DFT results

an O vacancy with added H near the interface of Al2O3 on As-terminated GaAs(001), 1.8 Å into the amorphous Al2O3 from interface 1, the upper As-terminated (001) face of GaAs against Al2O3 / TASK (remark: one site in one model; one charge is only metastable; the same calculation in HSE06 missed its lab check) / ε(+1/-1) − E$_{VBM}$, GaAs: -0.03 eV